Si0.5Ge0.5(100)-(2×1), with one Cl on each dimer atom, recoil ejection of Cl from the surface, kick along the outward normal to the Cl atom, which has 1 Cl-Ge bond to the surface and is outermost, 1.22 nm² cell at 0 K, one trajectory after a recoil of 4.012 eV by r2SCAN molecular dynamics => potential energy change ΔV at 13.2 fs along the trajectory 0.99 eV, potential energy change ΔV at 25.19 fs along the trajectory 1.87 eV, potential energy change ΔV at 43.29 fs along the trajectory 2.66 eV, potential energy change ΔV at 66.33 fs along the trajectory 3.14 eV, potential energy change ΔV at 94.15 fs along the trajectory 3.40 eV
F-modified (100) Si (2×1 reconstruction, starting termination of one H per dimer atom, 1.7 F-for-H substitutions per nm²), recoil ejection of SiF from the surface, kick along the outward normal to the group SiF as a whole, which has 3 Si-Si bonds to the surface and whose Si lies 1.51 Å below the highest atom, 1.18 nm² cell at 0 K, one trajectory after a recoil of 8.683 eV by r2SCAN molecular dynamics => potential energy change ΔV at 8.8 fs along the trajectory 0.97 eV, potential energy change ΔV at 19.3 fs along the trajectory 3.01 eV, potential energy change ΔV at 29.8 fs along the trajectory 4.54 eV, potential energy change ΔV at 44.8 fs along the trajectory 5.42 eV, potential energy change ΔV at 61.3 fs along the trajectory 5.71 eV, potential energy change ΔV at 79.3 fs along the trajectory 6.34 eV
bare Cu(111) slab, one impact of a neutral 75 eV Ar atom, incident along the normal, aimed at a point 0.1 Å from the highest Cu atom, on a line that passes 0.10 Å from Cu at the top and 1.36 Å from Cu 2.1 Å below the top, slab at 0 K, depths below the host's highest atom, negative above it by r2SCAN molecular dynamics (remark: the pseudopotentials make the closest collision's repulsion too high; one trajectory, not a mean) => potential energy change ΔV at 124.7 fs along the trajectory 34.76 eV, potential energy change ΔV at 166.4 fs along the trajectory 26.44 eV
bare Pt(111) slab, one impact of a neutral 14.3 eV Xe atom, incident at 45° from the normal, on a line that passes 1.30 Å from Pt at the top and 0.93 Å from Pt at the top, slab at 0 K, depths below the host's highest atom, negative above it by r2SCAN molecular dynamics (remark: one trajectory, not a mean) => potential energy change ΔV at 1.3 fs along the trajectory -0.06 eV, potential energy change ΔV at 16.5 fs along the trajectory -0.10 eV, potential energy change ΔV at 30.6 fs along the trajectory -0.13 eV, potential energy change ΔV at 44.8 fs along the trajectory -0.04 eV, potential energy change ΔV at 59 fs along the trajectory 0.39 eV, potential energy change ΔV at 73.6 fs along the trajectory 1.66 eV
bare W(110), one impact of a neutral 25 eV Ar atom, incident along the normal, on a line that passes 0.87 Å from W at the top and 0.84 Å from W 2.1 Å below the top, slab at 0 K, depths below the host's highest atom, negative above it by r2SCAN molecular dynamics (remark: one trajectory, not a mean) => potential energy change ΔV at 36.6 fs along the trajectory 8.79 eV, potential energy change ΔV at 45.7 fs along the trajectory 7.05 eV, potential energy change ΔV at 62.5 fs along the trajectory 5.86 eV, potential energy change ΔV at 77.8 fs along the trajectory 5.26 eV, potential energy change ΔV at 85.4 fs along the trajectory 5.19 eV, potential energy change ΔV at 100.5 fs along the trajectory 6.43 eV
bare Al(110) slab, recoil ejection of Al from the surface, kick along the outward normal to the Al atom, which has 7 Al-Al bonds to the surface and is outermost, 0.90 nm² cell at 0 K, one trajectory after a recoil of 4.102 eV by r2SCAN molecular dynamics => potential energy change ΔV at 9.73 fs along the trajectory 0.36 eV, potential energy change ΔV at 20.57 fs along the trajectory 0.98 eV, potential energy change ΔV at 30.44 fs along the trajectory 1.43 eV, potential energy change ΔV at 43.45 fs along the trajectory 1.94 eV, potential energy change ΔV at 58.16 fs along the trajectory 2.46 eV, potential energy change ΔV at 72.36 fs along the trajectory 2.88 eV
initially bare TiN(100), then modified (N replaced by O: 8.4 per nm²), recoil ejection of O from the surface, kick along the outward normal to the O atom, which has 5 O-Ti bonds to the surface and lies 0.18 Å below the highest atom, 0.71 nm² cell at 0 K, one trajectory after a recoil of 9.712 eV by r2SCAN molecular dynamics => potential energy change ΔV at 5.03 fs along the trajectory 0.50 eV, potential energy change ΔV at 10.28 fs along the trajectory 1.71 eV, potential energy change ΔV at 15.07 fs along the trajectory 3.17 eV, potential energy change ΔV at 21.73 fs along the trajectory 5.04 eV, potential energy change ΔV at 29.98 fs along the trajectory 6.47 eV, potential energy change ΔV at 38.29 fs along the trajectory 7.34 eV
β-Si3N4(0001) with 6.0 Cl and 6.0 NH per nm², recoil ejection of H from the surface, kick along the outward normal to the H atom, which has 1 H-N bond to the surface and lies 1.01 Å below the highest atom, 1.50 nm² cell at 0 K, one trajectory after a recoil of 5.4 eV by r2SCAN molecular dynamics => potential energy change ΔV at 1.81 fs along the trajectory 2.09 eV, potential energy change ΔV at 4.44 fs along the trajectory 4.21 eV, potential energy change ΔV at 10.61 fs along the trajectory 5.08 eV, potential energy change ΔV at 20.3 fs along the trajectory 5.10 eV, potential energy change ΔV at 28.58 fs along the trajectory 5.10 eV, potential energy change ΔV at 36.31 fs along the trajectory 5.03 eV
rearranged form of amorphous InGaZnO4 with OH, recoil ejection of Ga(OH) from the surface, kick along the outward normal to the group Ga(OH) as a whole, which has 3 Ga-O bonds to the surface and whose Ga lies 2.48 Å below the highest atom, 1.16 nm² cell at 0 K, one trajectory after a recoil of 16.61 eV by r2SCAN molecular dynamics (remark: may be off, as the trajectory didn't conserve energy well; a learned potential made the glass) => potential energy change ΔV at 82.23 fs along the trajectory 8.76 eV, potential energy change ΔV at 100.23 fs along the trajectory 9.65 eV, potential energy change ΔV at 121.23 fs along the trajectory 9.34 eV, potential energy change ΔV at 143.43 fs along the trajectory 10.07 eV, potential energy change ΔV at 172.35 fs along the trajectory 10.20 eV, potential energy change ΔV at 205.35 fs along the trajectory 11.38 eV
graphite (0001), one impact of a neutral 5 eV Ar atom, incident at 45° from the normal, on a line that passes 1.47 Å from C at the top and 0.92 Å from C at the top, slab at 0 K, depths below the host's highest atom, negative above it by r2SCAN molecular dynamics (remark: the total energy wasn't well conserved; one trajectory, not a mean) => potential energy change ΔV at 1.3 fs along the trajectory -0.03 eV, potential energy change ΔV at 15.6 fs along the trajectory 0.05 eV, potential energy change ΔV at 28.6 fs along the trajectory 0.47 eV, potential energy change ΔV at 44.2 fs along the trajectory 1.65 eV, potential energy change ΔV at 49.4 fs along the trajectory 1.86 eV, potential energy change ΔV at 62.4 fs along the trajectory 1.76 eV
bare Mo(110) slab, one impact of a neutral 25 eV F atom, incident along the normal, on a line that passes 0.87 Å from Mo at the top and 0.84 Å from Mo 2.1 Å below the top, slab at 0 K, depths below the host's highest atom, negative above it by r2SCAN molecular dynamics (remark: one trajectory, not a mean) => potential energy change ΔV at 98.2 fs along the trajectory 10.19 eV, potential energy change ΔV at 308 fs along the trajectory 5.44 eV
bare anatase TiO2(101), recoil ejection of O from the surface, kick along the outward normal to the O atom, which has 3 O-Ti bonds to the surface and lies 0.64 Å below the highest atom, 1.16 nm² cell at 0 K, one trajectory after a recoil of 10.32 eV by r2SCAN molecular dynamics => potential energy change ΔV at 59.15 fs along the trajectory 8.98 eV